Sc2VZn intermetallic (P4/mmm, no. 123) was studied in HISS (remark: not the ground state; doubtful), where its theoretical band gap equals 0.00 eV. Within DFT-PBEsol, ordered In0.2Ga0.8P0.4As0.6 (R3m, no. 160) is found to have a harmonic average of the effective mass of holes over crystal directions of 0.100 mₑ, an isotropic shear modulus μ (Hill approximation) of 41.74 GPa, a modulus of elasticity (Hill average) of 104.7 GPa, a C11 of 133.0 GPa and a C12 of 42.66 GPa. Within DFT-PBEsol, MoRb2F4Br2 (I4/mmm, no. 139) is found to have a theoretical band gap of 0.36 eV. Within SevenNet-0+D3(BJ) (machine-learned potential), ZrAs2O6F2 (P-3m1, no. 164) is found to have a min. optical phonon freq. at Γ (imag. as negative) of -31.14 cm⁻¹. NbPtAl2 intermetallic (P4/mmm, no. 123) (under uniaxial strain of +1.5% in the [001] direction) was studied in optB88-vdW, where its average DOS within approximately ±0.2 eV of the Fermi level equals 0.460 states/eV per atom, its average Fermi velocity equals 4.347 10⁵ m/s and its axial stress under uniaxial loading (tensile positive) equals 0.703 GPa. Ta2CoAl3 intermetallic (R-3m, no. 166) was studied in MACE-MPA-0 (machine-learned potential) (remark: without LO-TO splitting), where its highest Γ-point phonon frequency equals 456 cm⁻¹. Within GAM, Ni2AuAg intermetallic (Fm-3m, no. 225) is found to have an average DOS within approximately ±0.2 eV of the Fermi level of 1.607 states/eV per atom, an average Fermi velocity of 1.565 10⁵ m/s, a spin polarization ratio near the Fermi energy of -77.40 %, an isotropic shear modulus μ (Hill approximation) of 40.80 GPa, a modulus of elasticity (Hill average) of 108.6 GPa and a C11 of 119.0 GPa. Within r²SCAN+D4, LuLaCdSiO6 (R3, no. 146) is found to have an electron effective mass of 0.47 mₑ. ordered Ba0.5Sr0.5GaGe (P4mm, no. 99) was studied in DFT-r2SCAN, where its average DOS within approximately ±0.2 eV of the Fermi level equals 0.315 states/eV per atom, its direction-averaged Drude plasma frequency equals 4.970 eV, its in-plane Drude plasma frequency equals 6.048 eV, its intraband plasma energy for polarisation parallel to the c axis equals 0.972 eV, its direction-averaged ρλ equals 21.37 10⁻¹⁶ Ω m² and its (ρλ)_ab equals 14.80 10⁻¹⁶ Ω m². When unstrained AlCo2Cr (L2_1, Fm-3m) is measured, the band gap is 0 eV (metallic, no gap). L21 AlCo2Cr (+2% (001) biaxial strain, out-of-plane dimension fixed) was studied in PBEsol+SOC, where its theoretical band gap equals 0.00 eV. Within DFT-PBEsol, CuLiNaPS4 (I-4, no. 82) (+1.6% (001) biaxial strain, out-of-plane dimension fixed) is found to have a min. optical phonon freq. at Γ (imag. as negative) of 68.85 cm⁻¹, an average ε∞ of 5.702, a static refractive index n(0) averaged over directions of 2.388 and a birefringence (ne − no) of -0.009. MgRuPdIn (F-43m) was studied in TASK, where its average DOS within approximately ±0.2 eV of the Fermi level equals 0.376 states/eV per atom and its average Fermi velocity equals 6.305 10⁵ m/s. Within PET-OMat-S (machine-learned potential), In2PAs (R3m) (+2% biaxial strain in the (0001) plane) (remark: without LO-TO splitting) is found to have a highest Γ-point phonon frequency of 297 cm⁻¹. Within DFT-PBEsol, Cd2GeSiAs4 (I-42m) is found to have a min. optical phonon freq. at Γ (imag. as negative) of 42.99 cm⁻¹. Within DFT-PBEsol, the barium zirconium lead oxide Ba2ZrPbO6 (I4/m, no. 87) (remark: without LO-TO splitting) is found to have a highest Γ-point phonon frequency of 719 cm⁻¹. the lead titanium tin oxide Pb2TiSnO6 (P4mm, no. 99) was studied in PBEsol+U (remark: doubtful), where its electron effective mass equals 0.53 mₑ.